- GeIn2O7Si in Cm: DFT-PBEsol mixing enthalpy with respect to C2/m In2Ge2O7 and C2/m In2Si2O7 3.88 meV atom⁻¹